{"compound": "Hf5ZrN5", "space_group": "C2/m", "system": "neutral V_{Hf} center (site 1 of 3), supercell of 44 atoms", "method": "r²SCAN", "mean outward relaxation of the nearest neighbours around the defect [Å]": 0.068, "maximum host-atom displacement Δr_max [Å]": 0.095}
{"compound": "La8PtAs3Te4", "space_group": "R-3m", "system": "Se_{Te} center (site 1 of 2), substituted fraction x = 1/8", "method": "r²SCAN", "a-axis lattice constant [Å]": 8.874, "c-axis length [Å]": 22.18, "average bond length at the dopant site (6 nearest neighbors) [Å]": 3.213, "change in cell volume per atom [%]": -1.108}
{"compound": "LaCoN3(010) slab", "space_group": "C2/m", "system": "8.0 Å thick film", "method": "BLYP", "remark": "doubtful: it includes the strain energy of another functional's geometry", "surface formation energy [J m-2]": 0.7}
{"compound": "Sc3AsTe3", "space_group": "P21/m", "system": "neutral Sc vacancy (next to 1 As and 5 Te), 28-atom cell, from the pure elements", "method": "r2SCAN+D3(BJ)", "defect formation energy [eV]": 5.6}